Simulation summary

According to PET-MAD-S 1.6 (machine-learned potential), W₃VCN₃ (P3m1, no. 156) has a frequency of the lowest Γ-point optical mode (negative values denote imaginary frequencies) of 74.91 1/cm.
At the GGA-PBEsol level, AgTaZr (P4/nmm, no. 129) shows a frequency of the lowest Γ-point optical mode (negative values denote imaginary frequencies) of 78.28 1/cm.
According to r²SCAN, CaPd2NiGa4 (R-3m) has a frequency of the lowest Γ-point optical mode (negative values denote imaginary frequencies) of 60.29 1/cm.
According to MACE-MPA-0 (machine-learned potential), Ni₂Co₃ (R3̄m, no. 166) has a frequency of the lowest Γ-point optical mode (negative values denote imaginary frequencies) of 86.96 1/cm.
According to PET-OMAD-S (machine-learned potential), InCaClBr₂ (Cmcm, no. 63) has a frequency of the lowest Γ-point optical mode (negative values denote imaginary frequencies) of 32.49 1/cm.
According to PET-MAD-S 1.6 (machine-learned potential), Fr₂Se₃ (Cmc2₁, no. 36) has a frequency of the lowest Γ-point optical mode (negative values denote imaginary frequencies) of 13.64 1/cm.
At the PET-OMat-S (machine-learned potential) level, ordered Mg₀.₆Zn₀.₄ (Immm, no. 71) shows a frequency of the lowest Γ-point optical mode (negative values denote imaginary frequencies) of 73.17 1/cm.
At the GGA-PBEsol level, Ta4PtNi (P4/mcc) shows a frequency of the lowest Γ-point optical mode (negative values denote imaginary frequencies) of 83.50 1/cm.
At the GGA-PBEsol level, InY₃Mg₂ (P4/mmm, no. 123) shows a frequency of the lowest Γ-point optical mode (negative values denote imaginary frequencies) of 80.53 1/cm.
At the GGA-PBEsol level, Ga₃ZnY₂ (P3m1, no. 156) shows a frequency of the lowest Γ-point optical mode (negative values denote imaginary frequencies) of 84.43 1/cm.
At the EAM (force field) level, Co2AgAl (P3m1) shows a frequency of the lowest Γ-point optical mode (negative values denote imaginary frequencies) of 71.42 1/cm.
At the GGA-PBEsol level, GaZn₂Ca₃ (P3̄m1, no. 164) shows a frequency of the lowest Γ-point optical mode (negative values denote imaginary frequencies) of 59.53 1/cm.
According to PET-OMat-S (machine-learned potential), NiCs₂Br₅ (I4mm, no. 107) has a frequency of the lowest Γ-point optical mode (negative values denote imaginary frequencies) of 28.99 1/cm.
According to GGA-PBEsol, ordered In₀.₅Ga₀.₅Sb (Pmc2₁, no. 26) has a frequency of the lowest Γ-point optical mode (negative values denote imaginary frequencies) of 29.84 1/cm.
According to GGA-PBEsol, AlPt₆Ba₂P (R3̄m, no. 166) has a frequency of the lowest Γ-point optical mode (negative values denote imaginary frequencies) of 47.34 1/cm.
According to PET-OMAD-S (machine-learned potential), Sn₆AuPd₃ (R3̄m, no. 166) has a frequency of the lowest Γ-point optical mode (negative values denote imaginary frequencies) of 37.73 1/cm.